1. LiBO₂ (lithium metaborate) in P2₁/c: r2SCAN average electron effective mass 0.63 m_0
2. Dy3NiGaSe7 in P63: r2SCAN average electron effective mass 6.20 m_0
3. MnSnF₄ in I4₁md: r2SCAN+U average electron effective mass 2.00 m_0
4. K₆InF₁₂ in R3̄: r2SCAN average electron effective mass 14.00 m_0
5. RbCd₃Cl₇ in C2/m: r2SCAN+rVV10 average electron effective mass 0.40 m_0
6. CuScW2O8 in C2/c: r2SCAN average electron effective mass 2.10 m_0
7. CsPrS₂ in P6₃/mmc: r2SCAN+rVV10 average electron effective mass 0.54 m_0
8. (N₂H₅)₂(C₂N₈) in P1̄: r2SCAN+rVV10 average electron effective mass 5.60 m_0
9. Cs2CaSnCl6 in Fm-3m: r2SCAN+rVV10 average electron effective mass 0.74 m_0
10. Cs₃InO₃ in P2₁/c: r2SCAN+rVV10 average electron effective mass 0.40 m_0
11. Na₃Sr₂NpS₆ in C2/m: r2SCAN+rVV10 average electron effective mass 6.80 m_0
12. K₃La₃USe₈ in R3̄m: r2SCAN+rVV10 average electron effective mass 21.00 m_0
13. C₈H₁₆Mn₃N₆O₁₆ in P1̄: r2SCAN+U+rVV10 average electron effective mass 8.40 m_0
14. AgInSeS in I2₁2₁2₁: r2SCAN+rVV10 average electron effective mass 0.11 m_0
15. C₁₂H₁₂N₈NiO in P1̄: r2SCAN+rVV10 average electron effective mass 30.00 m_0
16. Tl₃Tm₂SbS₆ in C2/m: r2SCAN+rVV10 average electron effective mass 0.27 m_0
17. C₁₃H₁₆N₄O₅ in Cc: r2SCAN+rVV10 average electron effective mass 34.00 m_0
18. Cu6SnWS8 in F-43m: r2SCAN average electron effective mass 0.25 m_0
19. KCo5S8 in C2/m: r2SCAN average electron effective mass 2.30 m_0
20. K₂AgPbF₈ in P1̄: r2SCAN average electron effective mass 8.70 m_0
21. Cs₂SiSe₄ in C2/m: r2SCAN+rVV10 average electron effective mass 2.10 m_0
22. Bi₂NpMoO₈ in Cmmm: r2SCAN average electron effective mass 0.83 m_0
23. Li₂Sr₅Cl₁₂ in C2/m: r2SCAN+rVV10 average electron effective mass 0.48 m_0
24. K₂PaF₆ in P4₂/mnm: r2SCAN average electron effective mass 11.00 m_0